* MeOH adsorbed on amorphous Si3N4 with 4.3 NH2 and 4.3 NH per nm², coverage 0.86 per nm², intact: r2SCAN+rVV10 (remark: one small patch, and a learned potential made the glass; the surface is metastable, as it has a lower form) deformation energy of the surface 0.05 eV, deformation energy of the adsorbate 0.02 eV, interaction energy of the deformed adsorbate and surface -0.85 eV, nonlocal dispersion term of the adsorption energy -0.19 eV, zero-point energy change on adsorption 0.04 eV, highest harmonic wavenumber of the adsorbate 3350 cm-1
* H2O on C-type (bixbyite) In2O3(111) after fluorination to 3.4 bridging F per square nanometre, molecular adsorption, coverage 0.56 nm⁻²: r2SCAN+rVV10 deformation energy of the surface 0.16 eV, deformation energy of the adsorbate 0.05 eV, interaction energy of the deformed adsorbate and surface -1.44 eV, nonlocal dispersion term of the adsorption energy -0.12 eV, zero-point energy change on adsorption 0.11 eV, highest harmonic wavenumber of the adsorbate 3781 cm-1
* NF3 adsorbed on non-crystalline SiO2 after drying, with strained, exposed Si atoms and 1.4 free OH per square nanometre, molecular adsorption, coverage 0.69 nm⁻²: r2SCAN+rVV10 (remark: one small patch, and a learned potential made the glass; the surface is metastable, as it has a lower form; at best metastable, as a reacted form is lower in r2SCAN+rVV10) deformation energy of the surface 0.01 eV, deformation energy of the adsorbate 0.00 eV, interaction energy of the deformed adsorbate and surface -0.37 eV, nonlocal dispersion term of the adsorption energy -0.25 eV, zero-point energy change on adsorption 0.02 eV, highest harmonic wavenumber of the adsorbate 1045 cm-1
* hexafluorobutadiene adsorbed on Si(100)-(2×1), with one Cl on each dimer atom, coverage 0.85 per nm², intact: r2SCAN+rVV10 deformation energy of the surface 0.00 eV, deformation energy of the adsorbate 0.00 eV, interaction energy of the deformed adsorbate and surface -0.34 eV, nonlocal dispersion term of the adsorption energy -0.24 eV
* BMe3 adsorbed on a free monolayer of MoS2, molecular adsorption, coverage 0.72 nm⁻²: r2SCAN+rVV10 deformation energy of the surface 0.00 eV, deformation energy of the adsorbate 0.02 eV, interaction energy of the deformed adsorbate and surface -0.38 eV, nonlocal dispersion term of the adsorption energy -0.28 eV
* NH3 on hydroxylated m-HfO2(-111) (2.3 terminal OH, 2.3 bridging OH, 2.3 H2O per nm²), molecular adsorption, coverage 0.76 nm⁻²: r2SCAN+rVV10 deformation energy of the surface 0.23 eV, deformation energy of the adsorbate 0.01 eV, interaction energy of the deformed adsorbate and surface -1.44 eV, nonlocal dispersion term of the adsorption energy -0.17 eV, zero-point energy change on adsorption 0.12 eV, highest harmonic wavenumber of the adsorbate 3576 cm-1
* H2O adsorbed on Cu(100), with half a layer of Cl in fourfold hollows (c(2×2)), molecular adsorption, coverage 0.99 nm⁻²: r2SCAN+rVV10 deformation energy of the surface 0.00 eV, deformation energy of the adsorbate 0.00 eV, interaction energy of the deformed adsorbate and surface -0.17 eV, nonlocal dispersion term of the adsorption energy -0.08 eV, zero-point energy change on adsorption 0.03 eV, highest harmonic wavenumber of the adsorbate 3885 cm-1
* H2O adsorbate on non-crystalline Al2O3 with an areal density of 7.2 OH groups per nm², molecular adsorption, coverage 0.90 nm⁻²: r2SCAN+rVV10 (remark: one small patch, and a learned potential made the glass; the surface is metastable, as it has a lower form) deformation energy of the surface 0.48 eV, deformation energy of the adsorbate 0.05 eV, interaction energy of the deformed adsorbate and surface -1.49 eV, nonlocal dispersion term of the adsorption energy -0.18 eV, zero-point energy change on adsorption 0.12 eV, highest harmonic wavenumber of the adsorbate 3723 cm-1
* HCOOH adsorbed on TiN(111) with a full monolayer of NH at the next N lattice sites, molecular adsorption, coverage 1.08 nm⁻²: r2SCAN+rVV10 (remark: an idealized termination) deformation energy of the surface 0.16 eV, deformation energy of the adsorbate 0.05 eV, interaction energy of the deformed adsorbate and surface -0.78 eV, nonlocal dispersion term of the adsorption energy -0.18 eV, zero-point energy change on adsorption 0.02 eV, highest harmonic wavenumber of the adsorbate 3024 cm-1
* NO on the bare CoSi2(111) surface, terminated by a complete Si-Co-Si trilayer, molecular adsorption, coverage 0.91 nm⁻²: r2SCAN+rVV10 deformation energy of the surface 0.71 eV, deformation energy of the adsorbate 2.25 eV, interaction energy of the deformed adsorbate and surface -5.10 eV, nonlocal dispersion term of the adsorption energy -0.19 eV, zero-point energy change on adsorption 0.07 eV, highest harmonic wavenumber of the adsorbate 847 cm-1
* AlMe2(OiPr) adsorbed on bare Ru(0001), molecular adsorption, coverage 0.99 nm⁻²: r2SCAN+rVV10 (remark: at best metastable, as a reacted form is lower in r2SCAN+rVV10) deformation energy of the surface 0.25 eV, deformation energy of the adsorbate 0.71 eV, interaction energy of the deformed adsorbate and surface -3.52 eV, nonlocal dispersion term of the adsorption energy -0.84 eV
* clean Si0.5Ge0.5(100)-p(2×2) with buckled dimers and adsorbed HCl, molecular adsorption, coverage 0.82 nm⁻²: r2SCAN+rVV10 (remark: one random arrangement of the alloy; at best metastable, as a reacted form is lower in r2SCAN+rVV10) deformation energy of the surface 0.08 eV, deformation energy of the adsorbate 0.02 eV, interaction energy of the deformed adsorbate and surface -0.49 eV, nonlocal dispersion term of the adsorption energy -0.13 eV, zero-point energy change on adsorption 0.03 eV, highest harmonic wavenumber of the adsorbate 2424 cm-1
* CoCp(CO)2 adsorbed on bare AlN(10-10), molecular adsorption, coverage 1.08 nm⁻²: r2SCAN+rVV10 deformation energy of the surface 1.34 eV, deformation energy of the adsorbate 2.21 eV, interaction energy of the deformed adsorbate and surface -7.09 eV, nonlocal dispersion term of the adsorption energy -0.60 eV
* CF3COOH/C54-TiSi2(001), clean surface, molecular adsorption, coverage 0.64 nm⁻²: r2SCAN+rVV10 (remark: the thin slab distorts; the surface is metastable, as it has a lower form) deformation energy of the surface 0.19 eV, deformation energy of the adsorbate 3.48 eV, interaction energy of the deformed adsorbate and surface -6.35 eV, nonlocal dispersion term of the adsorption energy -0.38 eV
* TiI4 adsorbed on the hydroxylated monoclinic ZrO2 (-111) surface (4.5 bridging OH/nm²), molecular adsorption, coverage 0.75 nm⁻²: r2SCAN+rVV10 (remark: a bond of the surface opens) deformation energy of the surface 2.38 eV, deformation energy of the adsorbate 2.39 eV, interaction energy of the deformed adsorbate and surface -7.39 eV, nonlocal dispersion term of the adsorption energy -0.75 eV, zero-point energy change on adsorption 0.02 eV, highest harmonic wavenumber of the adsorbate 346 cm-1
* H2S/Ge(111):H, with each top-layer Ge bonded to a single H, molecular adsorption, coverage 0.80 nm⁻²: r2SCAN+rVV10 deformation energy of the surface 0.00 eV, deformation energy of the adsorbate 0.00 eV, interaction energy of the deformed adsorbate and surface -0.12 eV, nonlocal dispersion term of the adsorption energy -0.09 eV, zero-point energy change on adsorption 0.02 eV, highest harmonic wavenumber of the adsorbate 2694 cm-1